| Crystal | Case | Method | Remark | Initial-state O 1s binding-energy shift (relative to its element's mean in the defect-free film) [eV] | Initial-state O 1s binding-energy shift (relative to the same atom without the defect) [eV] |
|---|---|---|---|---|---|
| non-crystalline InGaZnO4 formed by cooling at 3 kelvin per picosecond | O atom (bonded to 1 In, 1 Ga and 1 Zn; 3.75 Å from the defect) at an O vacancy (charge +2; the missing O was bonded to 2 In, 1 Ga and 1 Zn; nearest metals In at 2.3 Å, Zn at 2.4 Å, In at 2.4 Å, Ga at 2.7 Å and Zn at 3.2 Å) | r²SCAN | not checked against measurements; a learned potential made the glass; without the cell's charged background, about 0.2 eV higher per unit of positive charge; with the core hole its sign may differ | 0.33 | 0.22 |